r2SCAN run on Al₄CaPd₂ (P4₂/mnm) finished: g(E_F) = 0.44 per eV per atom
r2SCAN run on Ba₃Cu₂P₄ (C2/m) finished: g(E_F) = 0.38 per eV per atom
r2SCAN run on MgPd₈Te₂ (C2/m) finished: g(E_F) = 0.39 per eV per atom
r2SCAN run on Pd8GeSb2 (C2/m) finished: g(E_F) = 0.36 per eV per atom
r2SCAN run on BaAu4Ge12 (Im-3) finished: g(E_F) = 0.24 per eV per atom
r2SCAN run on Ca₂Ge₂In₃ (Cmmm) finished: g(E_F) = 0.39 per eV per atom
r2SCAN run on Ag₃Ca₂Mg (P3̄m1) finished: g(E_F) = 0.51 per eV per atom
r2SCAN run on InPd₆Sc₅ (Immm) finished: g(E_F) = 0.56 per eV per atom